First-principles data

## octafluorocyclobutane adsorbed on Ge(100)-(2×1), with one OH and one H on each dimer, and every OH on the same side of the row, coverage 0.78 per nm², intact
RPBE-D3//r2SCAN+rVV10 results
remark: not checked against measurements
adsorption energy E_ads (negative = exothermic): -0.23 eV